Computed values

## O3(ads) on O-precovered Ir(211) with an O areal density of 9.1 × 10^14 cm⁻², surface cell area 1.09 nm²
r²SCAN+rVV10//rev-vdW-DF2 results
remark: the same calculation in rev-vdW-DF2 missed its lab check on clean surfaces; the layer rearranges into a higher form than its reference, and a lower one may exist; an adsorbed state may be short-lived; it may split as it lands; the layer has a lower arrangement that the search missed; the search may have missed a lower arrangement of the layer
adsorption energy E_ads (negative = bound): -1.61 eV

## Rh(CH2CHCH2)(CO)2 on Rh(111) with 2.0 preadsorbed CH2CHCH2 per nm², surface cell area 1.01 nm²
RPBE//rev-vdW-DF2 results
remark: the same calculation in rev-vdW-DF2 missed its lab check on clean surfaces
adsorption energy E_ads (negative = bound): -1.22 eV
coverage-induced change in adsorption energy from the clean surface (positive if weaker): 0.41 eV

## Ru(CH2CHCHCH2)(PhEt) adsorbed on Ru(10-15) precovered with 5.9 O per nm², 1.69 nm² cell, PhEt: ethylbenzene
r²SCAN+rVV10//rev-vdW-DF2 results
remark: the same calculation in rev-vdW-DF2 missed its lab check on clean surfaces; the layer rearranges into a higher form than its reference, and a lower one may exist; the search may have missed a lower arrangement of the layer
adsorption energy E_ads (negative = bound): -3.31 eV
coverage-induced change in adsorption energy from the clean surface (positive if weaker): 1.76 eV